Simulation summary

| compound | symmetry | system | theory | remark | highest zone-center phonon frequency [cm-1] |
|---|---|---|---|---|---|
| ordered Sn0.125Ge0.125Si0.75 | #25 | at 1 GPa | GFN1-xTB (tight binding) | without LO-TO splitting | 472 |
| W2Co3Al | Cmmm | -2.4% biaxial strain in the (001) plane | PET-OMat-S (machine-learned potential) | without LO-TO splitting | 438 |
| Ag2Bi2O2SSe | #99 | - | r2SCAN+D3(BJ) | without LO-TO splitting | 435 |
| TaCo2B4 | #71 | - | PET-OMat-S (machine-learned potential) | without LO-TO splitting | 796 |
| GaAl2B2N5 | #8 | - | r²SCAN | without LO-TO splitting | 1009 |
| MgDyAlPb2 | #156 | - | PET-OMat-S (machine-learned potential) | without LO-TO splitting | 214 |
| CdTl4Sb4Se | #160 | - | PET-MAD-S 1.6 (machine-learned potential) | without LO-TO splitting | 166 |
| RbKAlF5 | #47 | +1.5% shear strain between [010] and [100] | r²SCAN | without LO-TO splitting | 636 |